DFT results

CoCu3Al3 [Imm2]
functional: GGA-PBEsol
ΔH_f: -0.20 eV atom⁻¹

ordered Y3Sc0.5In0.5N4 [P2/m]
functional: PET-OMat-S (machine-learned potential)
ΔH_f: -1.54 eV atom⁻¹

TiCoNi2Al2 [Amm2]
functional: r²SCAN
remark: doubtful: it includes the strain energy of another functional's geometry
ΔH_f: -0.54 eV atom⁻¹

ordered NiGe0.25Si0.75 [Pm]
functional: DFT-LDA
ΔH_f: -0.55 eV atom⁻¹

CdPbTe2 [R3m]
functional: GGA-PBEsol
ΔH_f: -0.22 eV atom⁻¹

Sc3LaN [Pm-3m]
functional: DFT-LDA
ΔH_f: -0.67 eV atom⁻¹

Hf4AlN3 [P63/mmc]
functional: GGA-PBEsol
ΔH_f: -1.61 eV atom⁻¹

Ni4Ti3Al [Im-3m]
functional: GGA-PBEsol
ΔH_f: -0.44 eV atom⁻¹

HgGeSb2Te5 [P3m1]
functional: DFT-LDA
ΔH_f: -0.10 eV atom⁻¹

BaPd2P2 [P4/mmm]
functional: LAK
remark: doubtful: it includes the strain energy of another functional's geometry
ΔH_f: -0.80 eV atom⁻¹

Ti3Pt3GeSi2 [P-62m]
functional: GGA-PBE
ΔH_f: -0.89 eV atom⁻¹

ordered In0.5Ga0.5 [R-3m]
functional: DFT-LDA
ΔH_f: 0.07 eV atom⁻¹

Pd3Cd3Sb2 [Pm]
functional: PET-OMat-S (machine-learned potential)
ΔH_f: -0.26 eV atom⁻¹

FeCoPd [I4mm]
functional: MACE-MPA-0 (machine-learned potential)
remark: doubtful: it relaxed to a cell whose proportions differ from the given one's by over 8%
ΔH_f: 0.01 eV atom⁻¹

SrRuO3 [I4/mcm]
functional: r²SCAN
remark: doubtful: it includes the strain energy of another functional's geometry
ΔH_f: -2.07 eV atom⁻¹

tungsten monocarbide (WC) [P63mc]
functional: GGA-PBE
remark: doubtful: it includes the strain energy of another functional's geometry
ΔH_f: 0.44 eV atom⁻¹
measured: WC (simple hexagonal metal sublattice, P-6m2): formation enthalpy -41 kJ/mol, or -0.21 eV/atom (298 K)

CuAlNCl [R3m]
functional: PBE+D3(BJ)
ΔH_f: -0.03 eV atom⁻¹

aluminum orthoniobate (AlNbO4) [P21/c]
functional: r²SCAN
remark: doubtful: it includes the strain energy of another functional's geometry
ΔH_f: -2.90 eV atom⁻¹

La3Ti2N3O4 [I-4m2]
functional: r²SCAN
ΔH_f: -2.78 eV atom⁻¹

6H-SiC [P63mc], started as P63mc
functional: PET-OMAD-S+D3(BJ) (machine-learned potential)
ΔH_f: -0.31 eV atom⁻¹
measured: formation enthalpy -65.2 kJ/mol (6H, 298 K)

Sn3Sb4 [P63/m]
functional: AM05
remark: doubtful: it includes the strain energy of another functional's geometry
ΔH_f: 0.21 eV atom⁻¹

TaWSe4, two-dimensional (2D) nanosheet
functional: PET-MAD-S 1.6 (machine-learned potential)
ΔH_f: -0.77 eV atom⁻¹

PtMn [R-3m]
functional: SevenNet-l3i5 (machine-learned potential)
remark: not the ground state; doubtful: it relaxed to a cell whose proportions differ from the given one's by over 8%
ΔH_f: 0.00 eV atom⁻¹

ordered LiBr0.5Cl0.5 [Fd-3m]
functional: GGA-PBEsol
ΔH_f: -1.77 eV atom⁻¹